Calculated properties

HSE06@PBE run on SnSeS (P1, triclinic), 2D sheet, 2 layers thick (remark: doubtful) finished: E_vac − E_VBM = 6.84 eV
HSE06@PBE run on MgZnSe2 (R3m, rhombohedral) finished: calculated Eg^dir = 2.466 eV